Simulation summary

Within r2SCAN on r2SCAN+rVV10 geometries, a substrate-free HfO2 film with a thickness of 6 cation layers, cut parallel to the (001) plane of the polar Pca21 crystal (polar axis [001], positive face: F⁻ added, negative face: O → F, 1 each per 26 Å²) (remark: not checked against measurements) is found to have a surface energy (mean of both faces, relative to the crystal and free HF and H2O at 0 K) of 1.15 J/m², an energy relative to the bulk monoclinic (P21/c) phase and free HF and H2O at 0 K of 376.1 meV per cation, an energy of the crystal that it was cut from relative to the bulk monoclinic (P21/c) phase of 61.7 meV per cation and a vacuum level at the polarization's positive face minus that at its negative face of -0.99 eV.
Within r2SCAN+rVV10, a free-standing (001) film of 9 cation layers cut from rutile (P42/mnm) TiO2 (bare) (remark: not checked against measurements) is found to have a surface energy (mean of both faces) of 1.83 J/m² and a magnitude of the difference between its faces' vacuum levels of 0.00 eV.